[DFT-PBEsol] one Ni atom adsorbed on the Ti(0001) slab with an applied equibiaxial tensile strain of 1.5% (remark: the same calculation in r2SCAN+rVV10 missed its lab check on metal adatoms; one such structure, met by chance): Ead from the free atom, after surface incorporation or rearrangement = -5.719 eV
[r2SCAN+rVV10] a single Ni adatom at a B step (with a triangular microfacet) of Zn(0001) (remark: this method missed its lab check on metal adatoms; a lower site may have been missed; probably depends on the cell's size; one such structure, met by chance): Ead from the free atom, after surface incorporation or rearrangement = -4.502 eV
[r2SCAN+rVV10] Hf monomer at a close-packed step on Pt(100) (remark: this method missed its lab check on metal adatoms; the program warned about an electronic state; one such structure, met by chance): Ead from the free atom, after surface incorporation or rearrangement = -10.621 eV
[r2SCAN+rVV10] isolated Cu_ad on H:Ge(100)-(2×1) (one Ge–H bond per dimer atom) (remark: this method missed its lab check on metal adatoms; may depend on the cell and k-mesh; one such structure, met by chance): Ead from the free atom, after surface incorporation or rearrangement = -2.141 eV
[r2SCAN+rVV10] isolated Ni atom on the clean (10-10) surface of wurtzite-phase ZnO (remark: this method missed its lab check on metal adatoms; one such structure, met by chance): Ead from the free atom, after surface incorporation or rearrangement = -2.858 eV
[r2SCAN+rVV10] a single Ru adatom on Si(100)-(2×1), with one H on each dimer atom (remark: this method missed its lab check on metal adatoms; functionals disagree on its spin; one such structure, met by chance): Ead from the free atom, after surface incorporation or rearrangement = -5.006 eV
[r2SCAN+rVV10] single C adatom on clean InP(110) (remark: not checked against measurements; a lower site may have been missed; one such structure, met by chance): Ead from the free atom, after surface incorporation or rearrangement = -4.637 eV